First-principles data

Crystal, System, Functional, Remark, "Fracture-surface segregation energy of an interstitial solute relative to bulk Ru, solute on the TiN side (negative if bound) [eV]"
B at the coincidence interface of Ru(0001) with TiN(001), "one solute atom per 1.01 nm², matched at 16:11 surface cells, rotated by 4.3°, TiN strained by 3.1% and -0.2%", r²SCAN, "not checked against measurements; an idealized interface, with no sites tried inside the TiN", 0.54